Task: estimate the HSE06 hybrid DFT result for InTiZnZr [P4mm] (remark: without LO-TO splitting).
Answer: top zone-centre optical mode 216 cm^-1

Task: estimate the r2SCAN meta-GGA result for wurtzite CdSe (P = 2 GPa).
Answer: relative change in volume ΔV/V0 -3.479 %

Q: What does PBEsol on HSE06 bands+SOC give for HfMgN2 [R-3m] (P = 10 GPa)?
A: The directionally averaged electron mobility at 300 K is 336.2 cm²/Vs, the μe in the basal plane at 300 K is 342.2 cm²/Vs, the μn (∥ c, T = 300 K) is 324.3 cm²/Vs, the orientation-averaged mobility of holes at 300 K is 86.58 cm²/Vs, the hole drift mobility μp (⊥ c, T = 300 K) is 90.63 cm²/Vs and the mobility of holes in the c direction at 300 K is 78.50 cm²/Vs.

Q: What does DFT (PBEsol) give for BiO6SbSr2 [R-3] (P = 8 GPa)?
A: The static dielectric constant is 26.